Simulation summary

compound, space group, theory, remark, energy of mixing from Cu2ZnGa2S5 and Cu2ZnGa2Se5 in the Cm structure [meV/atom]
Cu2ZnGa2Se2S3, "Cm, #8", DFT (LDA), -, 6.493
Cu2ZnGa2Se3S2, "Cm, #8", AM05, doubtful: it includes the strain energy of another functional's geometry, -5.234